DFT results

Calculations on Ca2AgZnN (P21/m) with DFT (r2SCAN) yield a volume-normalised absorption cross-section of a small spherical particle in water over 400–700 nm of 31 μm²/μm³ and a volume-normalised absorption cross-section of a small spherical particle in water over 700–1350 nm of 6.8 μm²/μm³.
With DFT (r2SCAN), we obtain for Ba$_{2}$Pd$_{6}$ZnGe (C2/m, No. 12) a volume-normalised absorption cross-section of a small spherical particle in water over 400–700 nm of 17 μm²/μm³ and a volume-normalised absorption cross-section of a small spherical particle in water over 700–1350 nm of 5.7 μm²/μm³.
With DFT (r2SCAN), we obtain for LaNi$_{2}$Ge (R$\bar{3}$m, No. 166) a volume-normalised absorption cross-section of a small spherical particle in water over 400–700 nm of 22 μm²/μm³ and a volume-normalised absorption cross-section of a small spherical particle in water over 700–1350 nm of 5.6 μm²/μm³.
Calculations on La2Pt6AlGe (C2/m) with DFT (r2SCAN) yield a volume-normalised absorption cross-section of a small spherical particle in water over 400–700 nm of 15 μm²/μm³ and a volume-normalised absorption cross-section of a small spherical particle in water over 700–1350 nm of 4.7 μm²/μm³.
Calculations on BaNi$_{2}$Ge (R$\bar{3}$m, No. 166) with DFT (r2SCAN) yield a volume-normalised absorption cross-section of a small spherical particle in water over 400–700 nm of 25 μm²/μm³ and a volume-normalised absorption cross-section of a small spherical particle in water over 700–1350 nm of 7.5 μm²/μm³.
With DFT (r2SCAN), we obtain for Mg$_{6}$Pd$_{2}$Pt (P$\bar{3}$m1, No. 164) a volume-normalised absorption cross-section of a small spherical particle in water over 400–700 nm of 24 μm²/μm³ and a volume-normalised absorption cross-section of a small spherical particle in water over 700–1350 nm of 3.3 μm²/μm³.
Calculations on AgCu$_{3}$Mn$_{4}$O$_{12}$ (Im$\bar{3}$, No. 204) with r²SCAN+U yield a volume-normalised absorption cross-section of a small spherical particle in water over 400–700 nm of 9.4 μm²/μm³ and a volume-normalised absorption cross-section of a small spherical particle in water over 700–1350 nm of 3.9 μm²/μm³.
Calculations on SrMg$_{4}$Pt (Pmma, No. 51) with DFT (r2SCAN) yield a volume-normalised absorption cross-section of a small spherical particle in water over 400–700 nm of 28 μm²/μm³ and a volume-normalised absorption cross-section of a small spherical particle in water over 700–1350 nm of 4.4 μm²/μm³.